DFT results

We ran r2SCAN + SOC on C14H18O3 (P1, No. 1) and found that its valence spin splitting is 2 meV and its conduction spin splitting is 0.00 meV.